{"compound": "BeTe (001)–Be interface", "method": "r²SCAN with HSE06 band edges", "remark": "this method failed a lab check: a barrier's change between two contacts on one III–V crystal; this method failed a lab check: a barrier's change between two nitrides or other such compounds on Si or Ge", "electron barrier [eV]": 1.49, "hole barrier [eV]": 0.92}
{"compound": "Mo (110) on HfO2 (210) (polar orthorhombic hafnia type)", "method": "r²SCAN+rVV10 with HSE06 band edges", "electron barrier [eV]": 2.22}
{"compound": "Cr (100)/Dy2O3 (110) stack", "method": "r²SCAN+rVV10 with HSE06 band edges", "remark": "this method failed a lab check: a barrier's change between two metals on one substrate; 4f levels left out", "electron barrier [eV]": 0.98, "hole barrier [eV]": 4.51}
{"compound": "CdZnTe2 (001)–NiGa interface", "method": "r²SCAN with HSE06 band edges", "remark": "this method failed a lab check: a barrier's change between two contacts on one III–V crystal; this method failed a lab check: a barrier's change between two nitrides or other such compounds on Si or Ge", "electron barrier [eV]": 0.71, "hole barrier [eV]": 0.77}
{"compound": "Rh2P (110)/Sr3As4 (010) stack", "method": "r²SCAN+rVV10 with HSE06 band edges", "remark": "this method failed a lab check: a barrier's change between two metals on one substrate", "electron barrier [eV]": 0.69, "hole barrier [eV]": 0.44}
{"compound": "β-Ga2O3 (001)–VP4 interface", "method": "r²SCAN with HSE06 band edges", "remark": "this method failed its lab check", "electron barrier [eV]": 0.16, "hole barrier [eV]": 4.03}
{"compound": "Au (111) on In2O3 (01−12) (corundum type)", "method": "r²SCAN+rVV10 with HSE06 band edges", "electron barrier [eV]": 0.38}
{"compound": "AlSb (001)–Zr2Si interface", "method": "r²SCAN with HSE06 band edges", "remark": "this method failed its lab check", "electron barrier [eV]": 0.93, "hole barrier [eV]": 0.64}
{"compound": "InAlP2 (110)–Hf3Si2 interface", "method": "r²SCAN with HSE06 band edges", "remark": "this method failed a lab check: a barrier's change between two contacts on one III–V crystal; this method failed a lab check: a barrier's change between two nitrides or other such compounds on Si or Ge", "electron barrier [eV]": 0.90, "hole barrier [eV]": 1.33}
{"compound": "GaN covered by a-Ti0.6Sr0.4O1.6", "method": "r²SCAN with hybrid band edges", "remark": "a learned potential made the glass; this method failed a lab check: barrier for electrons", "electron barrier [eV]": 1.434}
{"compound": "Pd (111)/FeBO3 (0001) stack", "method": "r²SCAN+rVV10 with HSE06 band edges", "remark": "this method failed a lab check: a barrier's change between two metals on one substrate", "electron barrier [eV]": 1.02, "hole barrier [eV]": 2.72}
{"compound": "ZnO (0001)–Sc3In interface", "method": "r²SCAN with HSE06 band edges", "remark": "this method failed its lab check", "electron barrier [eV]": -1.03, "hole barrier [eV]": 3.53}
{"compound": "Ni2Si on AlSb(001)", "method": "r²SCAN with HSE06 band edges", "remark": "this method failed a lab check: a barrier's change between two contacts on one III–V crystal; this method failed a lab check: a barrier's change between two nitrides or other such compounds on Si or Ge", "electron barrier [eV]": 0.92, "hole barrier [eV]": 0.65}
{"compound": "c-BN (110)–Ni2Si interface", "method": "r²SCAN with HSE06 band edges", "remark": "this method failed its lab check", "electron barrier [eV]": 2.88, "hole barrier [eV]": 2.90}
{"compound": "InP (110)–Pb interface", "method": "r²SCAN with HSE06 band edges", "remark": "this method failed a lab check: a barrier's change between two contacts on one III–V crystal; this method failed a lab check: a barrier's change between two nitrides or other such compounds on Si or Ge", "electron barrier [eV]": 0.54, "hole barrier [eV]": 0.80}
{"compound": "Cr(110) on Al2O3(01−12) (corundum structure)", "method": "r²SCAN+rVV10 with HSE06 band edges", "electron barrier [eV]": 3.76}